Simulation summary

HISS gives the Ru-Al compound RuAl<sub>3</sub> (space group C2/c, #15) a volume of 15 Å³/atom. GW (G0W0 from r2SCAN) gives AlInW2O8 (space group P-3m1) a computed smallest direct gap of 6.851 eV. PET-MAD-S 1.6 (machine-learned potential) predicts that AgAsSe (space group P-3m1) has a formation energy of 0.1 eV/atom. r2SCAN gives the Zr-Pt-Pd-Zn compound ZrPtPdZn (space group I-4m2, #119) a resistivity from phonons at 300 K (in the basal plane) of 33.52 μΩ cm, a resistivity from phonons at 300 K (along c) of 119.3 μΩ cm, an electron-phonon coupling constant λ of 0.226 and an electrons' mean free path at 300 K of 10.96 nm.